Calculated properties

| Crystal | Space group | Functional | Remark | top zone-centre optical mode [cm^-1] |
|---|---|---|---|---|
| BaSrAl2Ga2O8 | P-3 | PBEsol | without LO-TO splitting | 893 |
| AlB2-type HfB<sub>2</sub> | P6/mmm, hexagonal | PET-OMAD-S (machine-learned potential) | without LO-TO splitting | 762 |